Simulation summary

a mean-field microkinetic model on r²SCAN+rVV10//rev-vdW-DF2 (worse than guessing on published processes) gives thermal ALD of Ru on Ru(10-15) from Ru(EtCp)(dmpd), then O3, then H2 (doses: 10 Pa for 2 s then 100 Pa for 10 s then 100 Pa for 10 s, with 5 s purges, dmpd: 2,4-dimethylpentadienyl) (remark: this model missed its lab check; every site acts as a step edge in the model; the precursor already loosens a ligand as it lands; the model has no sink for the precursor's carbon, so any that stays limits growth; self-limited growth) a net areal density of Ru atoms added per cycle at 200 °C of 1.4 atoms/nm², a net areal density of Ru atoms added per cycle at 300 °C of 1.4 atoms/nm² and a net areal density of Ru atoms added per cycle at 400 °C of 1.4 atoms/nm².